Computed values

Compound & Space group & Functional & Bulk modulus [GPa] \\
\hline
HfZrRu2 & Fm-3m & r²SCAN & 201 \\
Sc$_{4}$TiN$_{5}$ (scandium titanium nitride) & No. 87 & GGA-PBEsol & 230 \\